First-principles data

rSCAN run on V3Re (P4/mmm) finished: enthalpy of formation = -0.3 eV per atom